D022 TaNi3 (I4/mmm) was studied in r2SCAN, where its heat of formation equals -0.3 eV atom⁻¹.

Within r2SCAN, orthorhombic CaSbF5 (#57) is found to have a d_NN(Sb–F) of 1.96 Å and a d_NN(Ca–F) of 2.34 Å.